First-principles data

magnesium vanadium oxide Mg2VO3 in P-3m1, (10-12)-oriented surface
functional: r2SCAN meta-GGA
remark: on (10−12), next to V
E_a(H2O(g) dissociative adsorption, r2SCAN): 0.09 eV
r2SCAN H2O* dissociation barrier: 0.81 eV
r2SCAN saddle-point energy for H2O dissociation: 0.09 eV
E_ads(dissociated H2O, adjacent fragments, r2SCAN): -1.40 eV